Within DFT-r2SCAN, WAg8 [I4/mmm] is found to have a formation energy from the elements of 0.35 eV atom⁻¹.